When Ni2PdGa3 [P4/mmm] is calculated with r2SCAN, the Bader volume averaged over Ni sites is 12.2 Å³, the Bader volume averaged over Pd sites is 16.4 Å³ and the Bader volume averaged over Ga sites is 12.0 Å³.
We ran r2SCAN+U shifted to the HSE06 gap on ZnMnSnF6 [P-31c] and found that its optical absorption edge at 1 μm⁻¹ (direct transitions only) is 4.83 eV, its calculated blueshift of the absorption onset from the bandgap is 0.72 eV, its optical absorption edge at 10 μm⁻¹ (direct transitions only) is 5.13 eV, its 589 nm absorption coefficient due to k-conserving transitions is 0.00 per μm and its theoretical maximum power conversion efficiency of a 0.5 μm thick solar cell from direct absorption is 0.0 %.
When ErCu(TeO3)2Cl [P21/c] is calculated with r2SCAN+U, the 5d orbital population per Er atom (occupied states) is 1.1, the mean energy of the filled erbium 5d states measured from the valence band edge is -3.45 eV, the 3d orbital population per Cu atom (occupied states) is 9.2, the mean energy of the filled copper 3d states measured from the valence band edge is -3.31 eV, the 5s orbital population per Te atom (occupied states) is 1.4 and the mean energy of the filled tellurium 5s states measured from the valence band edge is -8.26 eV.
When Be3Mn4Ge3O12S [P-43n] is calculated with r2SCAN+U, the atomic volume is 13.2 Å^3/atom.
When MnPdTe4 [P2/m] is calculated with r2SCAN+rVV10, the DOS at EF with SOC is 0.44 per eV per atom.
When C5H16N2O11S2U [P-1] is calculated with r2SCAN+rVV10, the K/G is 2.25, the vl is 4.16 km/s, the shear-wave speed cs is 2.20 km/s, the average sound velocity is 2.46 km/s, the Debye temperature (ΘD) is 355 K and the lower limit of lattice thermal conductivity is 1.1 W/m·K.
When Sb2P4O13 [C2/c] is calculated with r2SCAN + SOC, the spin splitting ΔEVB is 0.00 meV, the α (VB spin splitting) is 0.00 eV Å, the SOC-induced conduction-band spin splitting is 0.00 meV and the conduction-band spin-splitting coefficient α is 0.00 eV Å.
We ran r2SCAN on Ca6Ge2O [Fm-3m] and found that its heat of formation is -1.12 eV per atom.
We ran r2SCAN on Tl2Ag2NpS4 [C2/m] and found that its magnetic moment is 0.33 Bohr magnetons per atom.
We ran r2SCAN+U+rVV10 on CoWTeO6 [P21212] and found that its electron effective mass is 1.60 m0.
When Cs2U3ReO12 [R-3m] is calculated with r2SCAN+U, the dNN(Re–O) is 1.87 angstrom, the dNN(U–O) is 2.12 angstrom and the dNN(Cs–O) is 3.35 angstrom.
When alluaudite-type NaCdIn2(PO4)3 is calculated with r2SCAN, the Bader volume averaged over Na sites is 8.7 Å³, the Bader volume averaged over Cd sites is 14.6 Å³, the Bader volume averaged over In sites is 11.7 Å³, the Bader volume averaged over P sites is 2.8 Å³ and the Bader volume averaged over O sites is 15.0 Å³.
We ran HSE06 on LiVIrGa [F-43m] and found that its calculated Eg^dir is 1.19 eV, its calculated energy gap including spin-orbit interaction is 0.79 eV and its calculated smallest direct gap including spin–orbit coupling (SOC) is 1.00 eV.
We ran r2SCAN on uranium nitride chloride [P4/nmm] and found that its size of the Cl NMR quadrupolar coupling CQ is 2.03 MHz and its max. NQR freq. (Cl) is 1.01 MHz.
We ran r2SCAN on PaCuPO [P4/nmm] and found that its 6d orbital population per Pa atom (occupied states) is 2.1, its occupied Pa 6d band center relative to the Fermi level is -5.42 eV, its 5f orbital population per Pa atom (occupied states) is 1.8, its occupied Pa 5f band center relative to the Fermi level is -2.12 eV, its 3d orbital population per Cu atom (occupied states) is 9.7 and its occupied Cu 3d band center relative to the Fermi level is -3.99 eV.
When BaCuTiS3 [Cmcm] is calculated with r2SCAN + SOC, the spin part of the magnetisation is 0.09 T.
When Na2Ni(C5O5)2·6H2O [P-1] is calculated with r2SCAN+U+rVV10, the K/G is 2.67, the vl is 4.48 km/s, the shear-wave speed cs is 2.24 km/s, the average sound velocity is 2.51 km/s, the Debye temperature (ΘD) is 349 K and the lower limit of lattice thermal conductivity is 1.1 W/m·K.
When NaPdF4 [P21/c] is calculated with HSE06, the maximum absolute site-projected moment within Pd spheres is 0.60 μ_B.
When MgZr2Rh5B2 [P4/mbm] is calculated with r2SCAN, the atomic volume is 13.7 Å^3/atom.
When the 121Sb Mössbauer resonance in CaPdSb2 [Cmcm] is calculated with r2SCAN+rVV10, the average Mössbauer isomer shift (IS) referenced to InSb is -0.57 mm/s.
When ordered Ba2Mg0.5Zn0.5 [P4/mmm] is calculated with r2SCAN, the dNN(Ba–Zn) is 3.54 angstrom and the dNN(Ba–Mg) is 3.73 angstrom.
When MnZn3 [P63/mmc] is calculated with r2SCAN + SOC, the magnetocrystalline anisotropy constant is -0.056 MJ/m³, the magnetic anisotropy energy (MAE) is -0.020 meV per magnetic atom and the spin part of the magnetisation is 0.73 T.
When Mn3FeCo4 [P4/mmm] is calculated with r2SCAN (remark: metallic, and in good metals electrons carry most of the heat), the κe at 300 K (Wiedemann–Franz, PBEsol) is 67 W/m·K, the K/G is 1.74, the vl is 6.62 km/s, the shear-wave speed cs is 3.77 km/s, the average sound velocity is 4.19 km/s, the Debye temperature (ΘD) is 553 K and the lower limit of lattice thermal conductivity is 1.5 W/m·K.
We ran r2SCAN + SOC on RbTaMoO6 [Imma] and found that its spin splitting ΔEVB is 0.00 meV, its α (VB spin splitting) is 0.00 eV Å, its SOC-induced conduction-band spin splitting is 0.00 meV and its conduction-band spin-splitting coefficient α is 0.00 eV Å.